We ran RPBE//rev-vdW-DF2 on the reaction Ir(MeCp)(chd)* + O* → Ir(cyclo[C(CH2)CHCHCHCH])(chd)* + OH* on Ir(211) (chd: 1,3-cyclohexadiene) and found that its ΔE‡ from the separately adsorbed reactants is 2.51 eV.
We ran optB88-vdW//rev-vdW-DF2 on the surface reaction between MoO$_2$Cl$_2$* and Si(CH$_3$)$_3$* giving MoO$_2$Cl* and SiCl(CH$_3$)$_3$* on molybdenum (110) (remark: the same calculation in rev-vdW-DF2 missed its lab check) and found that its ΔE‡ from the separately adsorbed reactants is 2.11 eV.
We ran r2SCAN+rVV10//rev-vdW-DF2 on the reaction Ru(C6H6)* + O* → Ru* + cyclo[CH(O)CHCHCHCHCH]* on Ru(0001) (remark: the same calculation in rev-vdW-DF2 missed its lab check; the saddle is only one stage's, and another may be higher; the barrier may be too low, as DFT didn't follow the whole path; DFT didn't follow the whole path) and found that its ΔE‡ from the separately adsorbed reactants is 2.43 eV.
When the surface reaction acac(ads) + O(ads) → CH$_3$C(O)CHC(CH$_2$)O(ads) + OH(ads) on Rh(211) (acac: acetylacetonate) is calculated with r2SCAN+rVV10//rev-vdW-DF2 (remark: the same calculation in rev-vdW-DF2 missed its lab check; a lower path, on which other bonds change too, may exist; the barrier may be too low, as DFT didn't follow the whole path; the slab's lower magnetic state isn't used), the ΔE‡ from the separately adsorbed reactants is 0.91 eV.